Simulation summary

crystal	space group	method	result
BiAuTe2	#166	HSE	calculated bandgap 0.00 eV
SrHgNiF6	#163	r2SCAN+U	spin splitting between the valence band edges 0.10 eV; width of the fully spin-polarized energy window above the CBM 0.04 eV